formula  symmetry  functional  shear modulus G [GPa]  tensile modulus [GPa]  ν  mass density [g/cm3]  B [GPa]  elastic anisotropy (universal index)
tantalum vanadium germanide (TaV₂Ge₆)  #21  r2SCAN  113  271  0.20  8.82  149  0.04
Ba3P2O  Pbam  r2SCAN+rVV10  23.5  60.0  0.28  5.10  42.3  0.71
Sr₄MgSi₂N₆  #70  r2SCAN  47.1  121  0.29  4.27  93.2  1.0
MgMnCo2C  P4/mmm  r2SCAN  88.8  217  0.22  5.95  131  0.26
intermetallic Ti₂WRh₉  #160  r2SCAN  140  359  0.28  11.9  271  0.15
intermetallic MgGa₄Al₄  #139  r2SCAN  18.2  50.1  0.38  4.45  68.2  0.12
samarium manganese titanium oxide (Sm₂MnTiO₆)  #14  r2SCAN+U  77.1  201  0.31  6.82  173  0.19
calcium gallium silicide (CaGaSi)  #187  r2SCAN  45.9  111  0.21  3.57  59.2  0.38
intermetallic Y₂InBi  #63  r2SCAN+rVV10  34.4  86.7  0.26  7.01  59.9  1.0
Li2AlCrO4  P2/m  r2SCAN+U  102  248  0.22  3.88  143  1.3
intermetallic MgHfPtZn  #216  r2SCAN  47.3  127  0.34  11.4  134  1.8
Zr3Au4Ga2  C2/m  r2SCAN  60.5  159  0.31  12.2  136  0.37
tantalum niobium carbide (TaNb₄C₄)  #87  r2SCAN  167  413  0.24  9.02  262  0.25
Sc2ZrZn2  Cmcm  r2SCAN  42.1  108  0.29  5.31  84.5  1.5
intermetallic Ta₃Mn₂  #123  r2SCAN  112  291  0.30  14.5  241  0.25
intermetallic Ta₆CrMn₅  #65  r2SCAN  117  303  0.30  13.8  247  0.53